Calculated properties

Within GGA-PBEsol, MgBi in P-6m2, #187 (under +1% of biaxial strain in the (0001) plane) is found to have a unit-cell parameter a of 3.683 Å and a c of 4.557 Å.
Within GGA-PBE, a Cl dopant on an O site in PdCoO2 delafossite (1 in 14) is found to have a unit-cell parameter a of 2.892 Å, a c of 18.18 Å, a ⟨d⟩ from the doped site to its 4 NNs of 2.133 Å and an atomic volume change ΔΩ/Ω0 of 4.029 %.
The (11-20) facet of gallium mononitride in R-3m, #166 (9.4 Å film) was studied in GGA-PBEsol, where its electron affinity (EA) equals 3.83 eV. Experimentally, GaN (wurtzite, P63mc) has an electron affinity of 4.1 eV (298 K).
Ta2NbC3 in I4/mmm, #139 was studied in GGA-PBE, where its atomic volume equals 11.2 Å³ per atom.
Within GGA-PBEsol, the (100) surface of TiSe in Pnma (6.4 Å film) is found to have a D(E) averaged from about 0.2 eV below to about 0.2 eV above EF of 0.908 states/eV per atom.
The (100) facet of monoclinic InGaO3 (19.1 Å film) was studied in PET-OMat-S (machine-learned potential), where its specific surface energy equals 0.39 J/m2.
Within revPBE, a (001) film of NiB (about 9 Å thick, with C for the outermost B) is found to have a D(E) averaged from about 0.2 eV below to about 0.2 eV above EF of 0.507 states/eV per atom.
Within DFT-LDA, a Cl dopant on a Te site (7-fold site) in La7RuPdTe2 in Cm, #8 (16.7% Cl) is found to have a unit-cell parameter a of 18.75 Å, a b-axis lattice constant of 3.981 Å, a c of 9.747 Å, a ⟨d⟩ from the doped site to its 7 NNs of 3.157 Å and an atomic volume change ΔΩ/Ω0 of -1.458 %.
CdHgSSe in P3m1, #156 was studied in Stillinger-Weber (force field), where its atomic volume equals 26.4 Å³ per atom.
Within GGA-PBE, Hf3ZrN4 in Pm-3m is found to have a D(E) averaged from about 0.4 eV below to about 0.4 eV above EF of 0.293 states/eV per atom.
The (110) facet of B2 NiMn in Pm-3m, #221 (10.3 Å film) was studied in GGA-PBE, where its net magnetization equals 2.19 μB/atom.
The (11-20) facet of CsVBr3 in P63/mmc, #194 (14.9 Å film) was studied in HSE06 hybrid DFT (remark: not the ground state), where its maximum site-projected spin moment equals 2.549 μB.